Calculated properties

Within r2SCAN meta-GGA, the 197Au Mössbauer spectrum of BaAu2Zn6 [P4/mmm] is found to have a quadrupolar splitting for Au of -1.13 mm/s, an electric field gradient (EFG) V_zz at gold nuclei of -10.6 ×10²¹ V/m² and a η of the EFG at Au of 0.00.

Within r2SCAN meta-GGA, the 193Ir Mössbauer spectrum of 6H-perovskite Ba3LuIr2O9 is found to have a quadrupolar splitting for Ir of 4.93 mm/s, an electric field gradient (EFG) V_zz at iridium nuclei of 32.0 ×10²¹ V/m² and a η of the EFG at Ir of 0.00.